compound  case  theory  remark  length of the new Si-Br bond in the product [Å]
mono-Br-terminated Si(100)-(2×1) (one Br bonded to each dimer atom)  etch step (*Si)SiBr3 → *SiBr + SiBr2(g) (SiBr2 leaving; once the site has reacted with 2 HBr), surface unit cell of 1.18 nm²  r²SCAN+rVV10  includes the strain of a crowded layer  2.26